First-principles data

* Fm-3m CdO (100)/Fd-3m Ca2Ta2O7 (100) interface: r²SCAN+rVV10 with HSE06 band edges valence band offset Ev(CdO) − Ev(Ca2Ta2O7) -0.17 eV, conduction band offset Ec(CdO) − Ec(Ca2Ta2O7) -3.00 eV